| Formula | Symmetry | System | Theory | Remark | Result |
|---|---|---|---|---|---|
| amorphous indium-zinc oxide (1:3 In:Zn) | - | O atom (bonded to 1 In and 3 Zn; 3.67 Å from the defect) at interstitial H (charge -1; as a hydroxyl; nearest metals In at 2.4 Å, Zn at 2.5 Å, Zn at 2.6 Å, Zn at 2.8 Å and Zn at 2.9 Å) | HSE06 on r2SCAN geometries | such values missed their lab check; a learned potential made the glass; it may ionize in a larger cell; metals trap two of the electrons, and in HSE06 such forms are almost never as stable as charge +1; includes a lasting rearrangement of the glass | nuclear quadrupole coupling constant C_Q of ¹⁷O 2.83 MHz |
| low-density amorphous InGaZnO$_{4}$ (4.75 g/cm³) | - | O atom (bonded to 2 In and 2 Zn; 3.85 Å from the defect) at interstitial H (charge -1; as H on metal; nearest metals Ga at 1.6 Å, In at 2.9 Å, Zn at 2.9 Å, In at 3.1 Å and Zn at 3.1 Å) | DFT-r2SCAN | not checked against measurements; a learned potential made the glass; the structure isn't a minimum in HSE06; usually not the lowest form at this charge; includes a lasting rearrangement of the glass; without the cell's charged background, about 0.2 eV higher per unit of positive charge; with the core hole its sign may differ | initial-state O 1s core-level shift (CLS) from the mean O binding energy in the defect-free film -0.55 eV; initial-state chemical shift of the O 1s XPS binding energy from the same atom's defect-free value -0.03 eV |
| gaseous TiBr | - | name: titanium monobromide | PBE0-D3(BJ)//ωB97X-D3(BJ) | the doublet is spin-contaminated, so the true gap may differ much | ΔE$_{elec}$ (doublet − quartet) 0.57 eV |
| amorphous gallium-zinc oxide (1:1 Ga:Zn) | - | O atom (neighbours Zn at 1.82 Å (which has 3 O), Zn at 1.86 Å (4 O), Zn at 1.97 Å (4 O); 3.28 Å from the defect) at an O vacancy (charge 0; the missing O was bonded to 2 Ga and 2 Zn; nearest metals Ga at 1.4 Å, Ga at 1.6 Å, Zn at 2.3 Å, Zn at 2.8 Å and Zn at 2.9 Å) | LAK on r2SCAN geometries | such values missed their lab check; a learned potential made the glass; the sign means little, as η is near 1 | nuclear quadrupole coupling constant C_Q of ¹⁷O 3.56 MHz; asymmetry parameter η of the electric field gradient tensor 0.93 |
| reaction MoHCp2* → MoH(Cp)* + (Cp)* on Si-terminated tetragonal MoSi2(112) | - | - | r2SCAN+rVV10//rev-vdW-DF2 | the same calculation in rev-vdW-DF2 missed its lab check | energy barrier for the surface reaction from the adsorbed initial state 1.08 eV |
| H interstitial in amorphous In-Ga-Zn-O (In:Ga:Zn = 1:3:6) | - | 154-atom sample no. 6 | HSE06 (relaxed in HSE06) | a learned potential made the glass; not checked against measurements; the RPA puts such levels lower in energy | +1/-1 charge-state transition level measured downward from the CBM (each charge at its preferred site, non-hydride configurations excluded at -1) -0.58 eV; E$_{C}$ − ε(+1/-1) with each charge state at its lowest-energy site -0.25 eV |
| CH$_{3}$CNCH$_{2}$* on Al/Rh-terminated RhAl(110) | - | - | rev-vdW-DF2 | - | nearest-neighbour C_ads–Rh_surf distance 2.21 Å; nearest-neighbour N_ads–Al_surf distance 1.92 Å; nearest-neighbour N_ads–Rh_surf distance 2.25 Å; nearest-neighbour C_ads–Al_surf distance 2.07 Å; longest C–H bond in the adsorbed species 1.11 Å; longest C–N bond in the adsorbed species 1.45 Å |
| gaseous Nb(NtBu)F2⁻ | - | singlet, anion of: (tert-butylimido)difluoroniobium | B2GP-PLYP-D3(BJ)//ωB97X-D3(BJ) | - | triplet energy relative to the singlet (without ZPE) 0.38 eV |
| Os | P6$_{3}$/mmc, No. 194 | shear displacement of 1/3[1-100] across the (0001) slip plane, under 3% tensile strain along the plane's normal, counting the work against that constant stress | PBEsol on r2SCAN geometries | not checked against measurements | γ$_{us}$ (normal relaxation only) 1036 mJ/m²; generalized stacking fault energy (GSFE) at the end of the slip path, relaxed only normal to the fault plane 598 mJ/m² |
| non-crystalline In–Ga–Zn oxide with [In]:[Ga]:[Zn] = 1:1:2 | - | O atom (bonded to 2 In and 1 Ga at 1.86 to 2.13 Å), defect-free, quenched sample 2 | LAK on r2SCAN geometries | such values missed their lab check; a learned potential made the glass | nuclear quadrupole coupling constant C_Q of ¹⁷O 5.32 MHz |
| bridged organosilica glass (SiCOH) with 25% CH$_{2}$ and 75% O bridges (simulated as Si$_{32}$C$_{16}$O$_{48}$H$_{32}$) | - | reaction Si-O + HF → Si-F + H-O of one molecule with one Si-O bond, lowest found in a search over such bonds | r2SCAN+rVV10 | this method missed its lab check on reaction energies; the glass is a bond-switching model | reaction energy relative to the gas-phase molecule and the pristine glass (negative = exothermic) -0.65 eV |
| isolated neutral Ni–Mo diatomic system | - | lowest electronic state found, relative to the separate atoms | scalar-relativistic MP2 | not checked against measurements; less sure, as one determinant describes the pair poorly; far from CCSD(T), as second order isn't enough | V(r = 1.3 Å) 20.39 eV; V(r = 1.6 Å) 1.662 eV; V(r = 1.8 Å) -2.383 eV |
| reaction Si(OH)$_{3}$-SiH$_{2}$OH + F⁻ (Si-Si cleavage, aqueous, Si cluster model) | - | 3 further explicit waters, etchant at 1 mol/L, associative path | ωB97M-V/SMD//B3LYP-D4 | this method missed its lab check | ΔG(separated reactants → product complex) at 25 °C -111.0 kJ/mol |
| 4-atom Ti cluster on the bare AlN(10-10) surface | - | lowest form found, unreacted with the surface | rev-vdW-DF2 | the same calculation in r2SCAN+rVV10 missed its lab check; a much lower form may have been missed; the flat form isn't level | splitting energy into 2-atom + 2-atom adsorbed clusters 2.64 eV |
| the gas-phase oxidative addition RhCp + SiH2Cl2 → Rh(SiH2Cl)CpCl | - | - | PW6B95-D3(BJ)//ωB97X-D3(BJ) | the same calculation in ωB97M-V missed its lab check on transition metals' reaction enthalpies | H(products) − H(reactants) at 298 K -157.9 kJ/mol |
| the gas-phase reaction RhCl(CO)2 → Rh(CO)2 + Cl | - | - | rev-vdW-DF2//PBE0-D3(BJ) | not checked against measurements | 298 K enthalpy of reaction 371.0 kJ/mol |